r2SCAN+rVV10 run on tetragonal CoNiSe2 (space group P-4m2) finished: E_f = -0.26 eV per atom
r2SCAN run on rhombohedral Ag3LaF12 (space group R-3c) finished: E_f = -1.96 eV per atom
r2SCAN+rVV10 run on MFM-300(V(IV)) (C16H6O10V2) finished: E_f = -0.76 eV per atom
r2SCAN run on rhombohedral TaEuSr2O6 (space group R-3) finished: E_f = -3.25 eV per atom